Simulation summary

cubic Si in Fd-3m, cleavage through a sheet of Al on Si sites in the (111) plane, 1.95 Al per nm² or 1 per 4 primitive cells of the plane, neutral cell, cut between atomic planes 2.36 Å apart
functional: DFT (r2SCAN)
remark: on a k-mesh that may miss the band edges
calculated band-gap energy at an unrelaxed cleavage opening of 2.2 Å: 0.00 eV